Simulation summary

Within PET-OMAD-S (machine-learned potential), tetragonal Hf<sub>2</sub>TiC<sub>3</sub> in #139 is found to have a G<sub>VRH</sub> of 165.5 GPa, a polycrystalline Young's modulus (Hill) of 400.9 GPa, a C11 of 447.7 GPa, a C12 of 162.0 GPa, a C13 of 86.57 GPa and a C33 of 517.6 GPa. Ca2Pd3Si in R-3m was studied in SevenNet-0 (machine-learned potential), where its G<sub>VRH</sub> equals 28.18 GPa, its polycrystalline Young's modulus (Hill) equals 76.90 GPa, its C11 equals 131.6 GPa, its C12 equals 69.30 GPa, its C13 equals 73.49 GPa and its C33 equals 159.0 GPa. Within PET-MAD-S 1.6 (machine-learned potential), cubic Pt<sub>2</sub>CuLi in #225 is found to have a G<sub>VRH</sub> of 49.91 GPa, a polycrystalline Young's modulus (Hill) of 135.7 GPa, a C11 of 184.3 GPa, a C12 of 149.4 GPa, a C44 of 97.43 GPa and a Poisson's ratio (Hill) of 0.360. tetragonal Hf<sub>2</sub>Pd in #139 was studied in PET-OMAD-S (machine-learned potential), where its G<sub>VRH</sub> equals 46.34 GPa, its polycrystalline Young's modulus (Hill) equals 124.7 GPa, its C11 equals 194.2 GPa, its C12 equals 83.52 GPa, its C13 equals 124.2 GPa and its C33 equals 154.4 GPa. Ag4TiGeS6 in P1 was studied in PET-OMAD-S (machine-learned potential), where its G<sub>VRH</sub> equals 12.68 GPa, its polycrystalline Young's modulus (Hill) equals 35.24 GPa, its largest normal-mode wavenumber at the simulation cell's Brillouin-zone center equals 435.8 cm^-1, its alloy formation enthalpy from the Cc parent compounds Ag<sub>2</sub>GeS<sub>3</sub> and Ag<sub>2</sub>TiS<sub>3</sub> equals -3.939 meV/atom, its Poisson's ratio (Hill) equals 0.390 and its polycrystalline longitudinal sound velocity equals 3.821 km/s. Within PET-OMAD-S (machine-learned potential), tetragonal Ba<sub>2</sub>IrH<sub>5</sub> in #107 is found to have a G<sub>VRH</sub> of 22.33 GPa, a polycrystalline Young's modulus (Hill) of 55.60 GPa, a C11 of 58.26 GPa, a C12 of 32.64 GPa, a C13 of 19.06 GPa and a C33 of 68.67 GPa. tetragonal HfIn<sub>2</sub>Ga in #119 was studied in PET-OMat-S (machine-learned potential), where its G<sub>VRH</sub> equals 32.31 GPa, its polycrystalline Young's modulus (Hill) equals 84.79 GPa, its C11 equals 108.2 GPa, its C12 equals 65.75 GPa, its C13 equals 52.66 GPa and its C33 equals 119.1 GPa. Within Stillinger-Weber (force field), monoclinic ordered Zn<sub>0.5</sub>Hg<sub>0.5</sub>Se in #8 is found to have a G<sub>VRH</sub> of 22.47 GPa, a polycrystalline Young's modulus (Hill) of 59.75 GPa, a largest normal-mode wavenumber at the simulation cell's Brillouin-zone center of 318.2 cm^-1, a Poisson's ratio (Hill) of 0.329, a polycrystalline longitudinal sound velocity of 3.564 km/s and a v<sub>t</sub> (polycrystal) of 1.798 km/s. orthorhombic Fe<sub>3</sub>RuGa<sub>12</sub> in #38 was studied in DFT-PBEsol, where its G<sub>VRH</sub> equals 71.71 GPa, its polycrystalline Young's modulus (Hill) equals 179.1 GPa, its largest normal-mode wavenumber at the simulation cell's Brillouin-zone center equals 348.0 cm^-1, its alloy formation enthalpy from the P42/mnm parent compounds FeGa<sub>3</sub> and RuGa<sub>3</sub> equals 4.027 meV/atom, its Poisson's ratio (Hill) equals 0.249 and its polycrystalline longitudinal sound velocity equals 5.450 km/s. orthorhombic lanthanum tungsten nitride in #63 was studied in DFT-PBEsol, where its G<sub>VRH</sub> equals 59.06 GPa, its polycrystalline Young's modulus (Hill) equals 155.1 GPa, its largest normal-mode wavenumber at the simulation cell's Brillouin-zone center equals 939.5 cm^-1, its Poisson's ratio (Hill) equals 0.313, its polycrystalline longitudinal sound velocity equals 5.171 km/s and its v<sub>t</sub> (polycrystal) equals 2.699 km/s. Within PET-MAD-S 1.6+D3(BJ) (machine-learned potential), InSiS3 in P-31m is found to have a G<sub>VRH</sub> of 20.18 GPa, a polycrystalline Young's modulus (Hill) of 51.19 GPa, a C11 of 122.1 GPa, a C12 of 38.57 GPa, a C13 of 10.15 GPa and a C33 of 36.60 GPa. MgNbCo2 in P4/mmm was studied in PET-OMat-S (machine-learned potential), where its G<sub>VRH</sub> equals 52.25 GPa, its polycrystalline Young's modulus (Hill) equals 135.1 GPa, its C11 equals 182.1 GPa, its C12 equals 100.1 GPa, its C13 equals 80.60 GPa and its C33 equals 121.5 GPa. tetragonal LiCu<sub>2</sub>SbS<sub>4</sub> in #82 was studied in PET-OMat-S (machine-learned potential), where its G<sub>VRH</sub> equals 22.80 GPa, its polycrystalline Young's modulus (Hill) equals 59.80 GPa, its C11 equals 71.70 GPa, its C12 equals 43.28 GPa, its C13 equals 43.54 GPa and its C33 equals 72.20 GPa. Within DFT-PBEsol, monoclinic Cu<sub>2</sub>MgIn<sub>2</sub>Se<sub>5</sub> in #8 is found to have a G<sub>VRH</sub> of 20.02 GPa, a polycrystalline Young's modulus (Hill) of 53.94 GPa, a Poisson's ratio (Hill) of 0.347, a polycrystalline longitudinal sound velocity of 4.035 km/s, a v<sub>t</sub> (polycrystal) of 1.951 km/s and a Debye temperature from elastic constants of 224.8 K. Within MACE-MPA-0 (machine-learned potential), tetragonal Ni<sub>4</sub>Ag<sub>4</sub>Ge in #139 is found to have a G<sub>VRH</sub> of 36.69 GPa, a polycrystalline Young's modulus (Hill) of 99.15 GPa, a C11 of 158.1 GPa, a C12 of 67.35 GPa, a C13 of 101.2 GPa and a C33 of 148.6 GPa. orthorhombic Re<sub>2</sub>FeSn<sub>3</sub> in #65 was studied in DFT-r2SCAN (remark: doubtful), where its G<sub>VRH</sub> equals 65.93 GPa, its polycrystalline Young's modulus (Hill) equals 171.1 GPa, its Poisson's ratio (Hill) equals 0.297, its polycrystalline longitudinal sound velocity equals 4.564 km/s, its v<sub>t</sub> (polycrystal) equals 2.451 km/s and its Debye temperature from elastic constants equals 301.3 K.